First-principles data

α-cristobalite SiO2(101) surface with 4.9 single silanol groups per nm², band of the C-C stretch of CH3 bonded to C (one mode per cell) at the reacting site after the step Hf-O-H* + ZnEt2 → Hf-O-ZnEt* + C2H6 (earlier: HfCl4 binds at O-H and loses Cl as HCl, then H2O replaces the grafted group's Cl with OH, releasing HCl (three times)), cell covering 1.6 square nanometres
functional: PBEsol
remark: such values missed their lab check in r2SCAN+rVV10; another conformer than in r2SCAN+rVV10; the product may have lower forms
harm. freq.: 1019 cm⁻¹

a-HfO2 (6.7 OH/nm²), loss peak (mostly the O-H stretch of OH bonded to two Hf) in the infrared difference spectrum (after less before, reacting groups only, field normal to the surface, 20 cm-1 line width) of the step O-H* + MoO2Cl2 → O-MoO2Cl* + HCl, cell covering 1.2 square nanometres
functional: r²SCAN+rVV10
remark: such values missed their lab check in r2SCAN+rVV10; one small patch, and a learned potential made the glass; the product may have lower forms
harm. freq.: 3817 cm⁻¹

amorphous InGaZnO4 with 6.9 OH per nm², band of the bend of OH bonded to Ga and Hf (the lower in wavenumber of 2 such; one mode per cell) at the reacting site after the step O-H* + HfCl4 → O-HfCl3* + HCl, 1.2 nm² cell
functional: rev-vdW-DF2
remark: such values missed their lab check in r2SCAN+rVV10; one small patch, and a learned potential made the glass; the product may have lower forms
harm. freq.: 538 cm⁻¹

β-Si3N4(0001) with NH2 and NH coverages of 6.0 and 6.0 nm⁻², band of the rock of CH3 bonded to Si (the higher in wavenumber of 2 such; 2 modes per cell) at the reacting site after the step N-H* + SiMe2(NMe2)2 → N-SiMe2(NMe2)* + HNMe2, cell covering 1.5 square nanometres
functional: rev-vdW-DF2
remark: such values missed their lab check in r2SCAN+rVV10; the product may have lower forms
intensity-weighted ⟨ν̃_harm⟩: 827 cm⁻¹

otherwise H-covered Si(001)-2×1, gain peak (mostly the antisymmetric Ge-H stretch of GeH3 bonded to Ge) in the infrared difference spectrum (after less before, reacting groups only, field normal to the surface, 20 cm-1 line width) of the step Ge2H6(g) → Ge2H5* + H* (at the two atoms of one dimer (bare Si and bare Ge)), 2.4 nm² cell
functional: r²SCAN+rVV10
remark: the product may have lower forms
harm. freq.: 2143 cm⁻¹